DFT results

1. HfZr2N3 (space group Cmmm): DFT (r2SCAN) (remark: doubtful: it includes the strain energy of another functional's geometry) energy relative to the ordered Cmcm structure 2.463 meV/atom